Calculated properties

r²SCAN+rVV10 run on aluminum (110) surface, bare before adsorption, with 2.2 × 10¹⁴ S atoms/cm² adsorbed, 0.90 nm² surface cell (remark: from a provisional projection) finished: initial-state average ICOHP of the back bonds to Al left unbroken, for surface Al that gains 1 added S neighbors = -2.03 eV, back-bond strength as mean ICOHP after modification, intact Al–Al bonds of surface Al bonded to 1 added S = -1.79 eV
r²SCAN+rVV10 run on initially bare NiAl(110), after adsorbing 17.3 S per nm², 0.92 nm² cell (remark: a rebuilt layer, which a real surface needn't reach; from a provisional projection; r2SCAN+rVV10's magnetism here may be an artefact) finished: initial mean ICOHP of intact Ni–Al backbonds, surface Ni later bonded to 1 added S = -1.30 eV, final-state average ICOHP of the unbroken back bonds to Al of surface Ni atoms having 1 added S neighbors = -1.36 eV
r²SCAN+rVV10 run on surface formed by adsorbing HBr on bare AlN(10-10) at an areal density of 6.5 nm⁻², 0.93 nm² surface cell (remark: from a provisional projection) finished: initial mean ICOHP of intact N–Al backbonds, surface N later bonded to 1 added H = -6.81 eV, final-state average ICOHP of the unbroken back bonds to Al of surface N atoms having 1 added H neighbors = -5.55 eV
r²SCAN+rVV10 run on initially bare amorphous Al2O3, after adsorbing 9.9 HCl per nm², 1.11 nm² cell (remark: a rebuilt layer, which a real surface needn't reach; from a provisional projection; one patch of a glass that a learned potential made) finished: initial mean ICOHP of intact O–Al backbonds, surface O later bonded to 1 added H = -6.03 eV, final-state average ICOHP of the unbroken back bonds to Al of surface O atoms having 1 added H neighbors = -5.66 eV